Simulation summary

With v2-sregTM, we obtain for a (110)-oriented surface of MgYPdAg in F-43m (16.8-Å-thick slab) a DOS near E_F (about ±0.2 eV) of 0.659 states/eV per atom. With DFT-HSE06, we obtain for a (100)-oriented surface of SrMgAg5 in I-4m2 (3.6-Å-thick slab) a DOS near E_F (about ±0.2 eV) of 0.317 states/eV per atom.